{"formula": "A-lanthanum oxide", "case": "Ge dopant on a La site, spin magnetic moments of 1 and 0 μB in charge states 0 and -1, respectively, metastable in charge state -1", "xc": "DFT (r2SCAN)", "remark": "one charge is never the lowest (negative U); from an extrapolated curve; such barriers missed their lab check, and real ones can be far lower", "classical electron capture barrier at charge 0 from the configuration coordinate diagram [eV]": 0.06}
{"formula": "bixbyite In2O3", "sg": "Ia-3", "case": "Ti on In's site next to a vacancy of In, on the In site with 6 O neighbours at a mean 2.18 Å and the In site with 6 O neighbours at a mean 2.19 Å, net spin 1 μB at charge -1 and 0 μB at charge -2, in a metastable form at charge -1", "xc": "DFT (r2SCAN)", "remark": "one charge is never the lowest (negative U); such barriers missed their lab check, and real ones can be far lower", "classical electron capture barrier at charge -1 from the configuration coordinate diagram [eV]": 0.00, "Marcus barrier for electron capture in charge state -1 [eV]": 0.02}
{"formula": "3C-SiC", "sg": "F-43m", "case": "Au on Si's site, net spin 1 μB at charge +2 and 2 μB at charge +1", "xc": "hybrid DFT (HSE06)", "remark": "such barriers missed their lab check, and real ones can be far lower", "hole capture barrier Eb (classical, CCD, initial charge state q = +1) [eV]": 0.01, "Marcus barrier for hole capture in charge state +1 [eV]": 0.02}
{"formula": "β-Ga2O3", "sg": "C2/m", "case": "vanadium (V, which isn't a vacancy) on Ga's site, on the Ga site with 4 O neighbours at a mean 1.84 Å, net spin 0 μB at charge +2 and 1 μB at charge +1, in a metastable form at charge +1", "xc": "DFT (r2SCAN)", "remark": "the host also self-traps holes; such barriers missed their lab check, and real ones can be far lower", "hole capture barrier Eb (classical, CCD, initial charge state q = +1) [eV]": 0.03, "Marcus barrier for hole capture in charge state +1 [eV]": 0.02}
{"formula": "zinc-blende CdTe", "sg": "F-43m", "case": "F on Te's site, net spin 1 μB at charge 0 and 0 μB at charge -1", "xc": "HISS", "remark": "one charge is never the lowest (negative U); it has rearranged away from the named sites; one vibration describes it poorly; such barriers missed their lab check, and real ones can be far lower", "classical electron capture barrier at charge 0 from the configuration coordinate diagram [eV]": 0.03, "Marcus barrier for electron capture in charge state 0 [eV]": 0.01, "Marcus barrier for hole capture in charge state -1 [eV]": 0.05}
{"formula": "2H-molybdenum disulfide", "case": "interstitial H, μ_tot(q = 0) = 1 μB, μ_tot(q = -1) = 0 μB", "xc": "HISS", "remark": "one charge would lose its carrier to a band; such barriers missed their lab check, and real ones can be far lower", "classical electron capture barrier at charge 0 from the configuration coordinate diagram [eV]": 0.04, "Marcus barrier for electron capture in charge state 0 [eV]": 0.04}
{"formula": "C", "sg": "Fd-3m", "case": "Au on C's site, net spin 2 μB at charge -1 and 1 μB at charge -2", "xc": "DFT (r2SCAN)", "remark": "the carrier changes its orbital on the way; from an extrapolated curve; such barriers missed their lab check, and real ones can be far lower", "classical electron capture barrier at charge -1 from the configuration coordinate diagram [eV]": 0.02}
{"formula": "wurtzite gallium nitride", "sg": "P6₃mc", "case": "pair made of a P dopant on a N site and the Ga self-interstitial, spin magnetic moments of 0 and 1 μB in charge states +3 and +2, respectively, metastable in charge state +2", "xc": "DD-r²SCAN", "remark": "one charge is never the lowest (negative U); from an extrapolated curve; such barriers missed their lab check, and real ones can be far lower", "classical electron capture barrier at charge +3 from the configuration coordinate diagram [eV]": 0.20}
{"formula": "ordered Hf₀.₅Zr₀.₅O₂", "sg": "Pc", "case": "pair made of an O vacancy defect and an O vacancy defect, Hf2Zr2-coordinated O site (⟨d⟩ 2.19 Å) and Hf2Zr2-coordinated O site (⟨d⟩ 2.19 Å), net magnetization 1 μB at charge -1, 0 μB at charge -2, charge -2 in a metastable form", "xc": "DFT (r2SCAN)", "remark": "one charge is never the lowest (negative U); such barriers missed their lab check, and real ones can be far lower", "classical electron capture barrier at charge -1 from the configuration coordinate diagram [eV]": 0.08, "Marcus barrier for electron capture in charge state -1 [eV]": 0.08}
{"formula": "m-hafnium oxide", "case": "pair made of a La dopant on a Hf site and a Zr dopant on a Hf site, μ_tot(q = 0) = 1 μB, μ_tot(q = -1) = 0 μB", "xc": "HISS", "remark": "such barriers missed their lab check, and real ones can be far lower", "classical electron capture barrier at charge 0 from the configuration coordinate diagram [eV]": 1.51, "Marcus barrier for electron capture in charge state 0 [eV]": 2.50}
{"formula": "boron nitride", "sg": "F4̄3m", "case": "C dopant on a B site, μ_tot(q = 0) = 1 μB, μ_tot(q = -1) = 0 μB", "xc": "HISS", "remark": "one charge is never the lowest (negative U); such barriers missed their lab check, and real ones can be far lower", "classical electron capture barrier at charge 0 from the configuration coordinate diagram [eV]": 0.04}
{"formula": "cubic Sc2O3", "sg": "Ia-3", "case": "Al on Sc's site, on the Sc site with 6 O neighbours at a mean 2.12 Å, net spin 1 μB at charge +1 and 0 μB at charge 0, in a metastable form at charge 0", "xc": "hybrid DFT (HSE06)", "remark": "from an extrapolated curve; such barriers missed their lab check, and real ones can be far lower", "hole capture barrier Eb (classical, CCD, initial charge state q = 0) [eV]": 0.07, "Marcus barrier for hole capture in charge state 0 [eV]": 0.06}
{"formula": "diamond-cubic germanium", "case": "pair made of substitutional As and substitutional C, μ_tot(q = +1) = 0 μB, μ_tot(q = 0) = 1 μB", "xc": "DD-r²SCAN", "remark": "a lower electronic state was found; the pair isn't bound at some charges; one vibration describes it poorly; such barriers missed their lab check, and real ones can be far lower", "hole capture barrier Eb (classical, CCD, initial charge state q = 0) [eV]": 0.10}
{"formula": "cubic BAs", "sg": "F-43m", "case": "vacancy of As, net spin 0 μB at charge +1 and 1 μB at charge 0", "xc": "hybrid DFT (HSE06)", "remark": "the same atoms are lower as another defect; such barriers missed their lab check, and real ones can be far lower", "hole capture barrier Eb (classical, CCD, initial charge state q = 0) [eV]": 2.09, "Marcus barrier for hole capture in charge state 0 [eV]": 2.41}
{"formula": "diamond cubic Si", "sg": "Fd-3m", "case": "B on Si's site next to interstitial Si, net spin 0 μB at charge +1 and 1 μB at charge 0", "xc": "DFT (r2SCAN)", "remark": "one charge is never the lowest (negative U); such barriers missed their lab check, and real ones can be far lower", "hole capture barrier Eb (classical, CCD, initial charge state q = 0) [eV]": 0.00}
{"formula": "beta-silicon nitride", "sg": "P6₃/m", "case": "pair made of a Hf dopant on a Si site and interstitial O, spin magnetic moments of 1 and 0 μB in charge states -1 and -2, respectively, metastable in charge state -1", "xc": "hybrid DFT (HSE06)", "remark": "one charge is never the lowest (negative U); from an extrapolated curve; such barriers missed their lab check, and real ones can be far lower", "hole capture barrier Eb (classical, CCD, initial charge state q = -2) [eV]": 0.34}
{"formula": "zinc-blende gallium phosphide", "sg": "F4̄3m", "case": "P self-interstitial, spin magnetic moments of 0 and 1 μB in charge states +1 and 0, respectively, metastable in charge state 0", "xc": "DD-r²SCAN", "remark": "the carrier changes its orbital on the way; from an extrapolated curve; such barriers missed their lab check, and real ones can be far lower", "hole capture barrier Eb (classical, CCD, initial charge state q = 0) [eV]": 1.29}
{"formula": "magnesium oxide", "sg": "Fm3̄m", "case": "O vacancy defect, μ_tot(q = +1) = 1 μB, μ_tot(q = 0) = 0 μB", "xc": "DFT (r2SCAN)", "remark": "such barriers missed their lab check, and real ones can be far lower", "classical electron capture barrier at charge +1 from the configuration coordinate diagram [eV]": 0.50, "Marcus barrier for electron capture in charge state +1 [eV]": 0.43, "hole capture barrier Eb (classical, CCD, initial charge state q = 0) [eV]": 0.81, "Marcus barrier for hole capture in charge state 0 [eV]": 0.79}
{"formula": "ZB gallium arsenide", "case": "Sb dopant on a Ga site, μ_tot(q = +2) = 0 μB, μ_tot(q = +1) = 1 μB", "xc": "DD-r²SCAN", "remark": "from an extrapolated curve; such barriers missed their lab check, and real ones can be far lower", "classical electron capture barrier at charge +2 from the configuration coordinate diagram [eV]": 0.34}
{"formula": "anatase TiO2", "sg": "I41/amd", "case": "Bi on Ti's site, net spin 1 μB at charge 0 and 0 μB at charge -1", "xc": "DD-r²SCAN", "remark": "one charge is never the lowest (negative U); such barriers missed their lab check, and real ones can be far lower", "classical electron capture barrier at charge 0 from the configuration coordinate diagram [eV]": 0.08, "Marcus barrier for electron capture in charge state 0 [eV]": 0.08}
{"formula": "sapphire (alumina)", "case": "As dopant on an O site, μ_tot(q = +5) = 0 μB, μ_tot(q = +4) = 1 μB", "xc": "HISS", "remark": "it has rearranged away from the named sites; an unsure charge correction; such barriers missed their lab check, and real ones can be far lower", "hole capture barrier Eb (classical, CCD, initial charge state q = +4) [eV]": 0.41, "Marcus barrier for hole capture in charge state +4 [eV]": 0.36}
{"formula": "hafnon (hafnium silicate)", "case": "N dopant on an O site, spin magnetic moments of 1 and 0 μB in charge states +2 and +1, respectively, metastable in charge state +1", "xc": "hybrid DFT (HSE06)", "remark": "one charge is never the lowest (negative U); the same atoms are lower as another defect; such barriers missed their lab check, and real ones can be far lower", "hole capture barrier Eb (classical, CCD, initial charge state q = +1) [eV]": 0.01, "Marcus barrier for hole capture in charge state +1 [eV]": 0.00}
{"formula": "zircon (ZrSiO₄)", "case": "P dopant on a Si site, μ_tot(q = +1) = 0 μB, μ_tot(q = 0) = 1 μB", "xc": "DFT (r2SCAN)", "remark": "one charge is never the lowest (negative U); from an extrapolated curve; such barriers missed their lab check, and real ones can be far lower", "classical electron capture barrier at charge +1 from the configuration coordinate diagram [eV]": 0.02, "Marcus barrier for electron capture in charge state +1 [eV]": 0.02}
{"formula": "baddeleyite (zirconia)", "case": "interstitial C, spin magnetic moments of 1 and 0 μB in charge states -1 and -2, respectively, metastable in charge state -2", "xc": "HISS", "remark": "one charge is never the lowest (negative U); such barriers missed their lab check, and real ones can be far lower", "classical electron capture barrier at charge -1 from the configuration coordinate diagram [eV]": 0.05, "Marcus barrier for electron capture in charge state -1 [eV]": 0.05}